First-principles data

dicobalt hexacarbonyl tert-butylacetylene adsorbed on Si(100)-(2×1), with one NH2 and one H on each dimer, and every NH2 on the same side of the row, not dissociated, surface concentration 0.42E14 cm-2 by r2SCAN+rVV10 → shortest nonbonded distance from adsorbate H to surface N 2.52 Å, largest change in Co-C bond length on adsorption 0.011 Å